- Mn5SnO8 (P1): r²SCAN+U mean Bader charge (Mn) 1.64 e, mean Bader charge (Sn) 2.37 e, mean Bader charge (O) -1.32 e
- K3EuSb2O6 (P-3m1): r2SCAN meta-GGA effective density of valence states at 300 K 3.7e+20 per cm³, distance to the next valence band of its spin 0.00 eV, distance to the valence top of the other spin 0.17 eV